According to rMS-RPBEl, AsKSn (R3m) has a hole mass (harmonic mean over directions) of 0.432 m_e.
According to r²SCAN+rVV10, Mg2N2Ni (C2/m) ((001) biaxial strain, ε∥ = +3%, ε⊥ = 0) has a density of states within about 0.2 eV of the Fermi level of 0.137 states/eV per atom, an energy relative to the unstrained cell of 18.13 meV/atom and a mean in-plane stress, positive in tension of 7.664 GPa.
At the r²SCAN+SOC level, Br2F4HfK2 (C2/m) shows a calculated band gap of 5.7 eV.
At the r²SCAN level, AgO2Pd (Pmmm) ((001) biaxial strain, ε = -2%) shows a volume of 13 Å³ per atom.